First-principles data

Cs2 Ge1 O7 P2 (Pba2) (gap: G0W0) was studied in the Bethe-Salpeter equation (on r2SCAN's bands, from G0W0's gap), where its calculated lowest dipole-allowed excitonic transition energy (using the G_0W_0 gap) equals 5.86 eV.
Within HSE06 hybrid DFT, F5 K2 Lu1 (Cmcm) is found to have a calculated energy band gap of 8.62 eV.